DFT results

compound & space group & case & functional & calculated E_gap [eV] & measured \\
\hline
orthorhombic PtV5 & No. 65 & - & HSE06 hybrid DFT & 0.00 & - \\
cubic LuBa2PO6 & No. 225 & +1.6% biaxial strain in (001), no Poisson relaxation & HSE06 hybrid DFT & 5.97 & - \\
Ir5Pt & Cmmm & +1% biaxial strain in the (001) plane & r2SCAN meta-GGA & 0.00 & - \\
orthorhombic AlZrB4 & No. 51 & superlattice with a 2 + 2 repeat & HSE06 hybrid DFT & 0.00 & - \\
In2Ga2AlSb5 & Imm2 & - & v2-sregTM & 0.41 & - \\
orthorhombic RuCo3Y2P4 & No. 21 & - & PBEsol+SOC & 0.00 & - \\
rhombohedral ScCdS2 & No. 166 & at the lattice parameters of MgScS2 & HSE06 hybrid DFT & 0.00 & - \\
tetragonal ordered Sn0.3Si0.7 & No. 119 & -0.5% (001) biaxial strain & HSE12s & 0.00 & - \\
orthorhombic Pd4Eu2AsP3 & No. 38 & - & r2SCAN meta-GGA & 0.00 & - \\
SnGe3O6 & R3 & - & optB88-vdW & 2.95 & - \\
monoclinic AgGaTe2 (silver gallium telluride) & No. 5 & - & HSE06 hybrid DFT & 0.53 & AgGaTe2 (chalcopyrite, I-42d): band gap = 1.32 eV (direct) \\
NiAs-type IrSn & P63/mmc & +1.5% biaxial strain in the (11-20) plane, other dimensions held & DFT (PBEsol) & 0.00 & - \\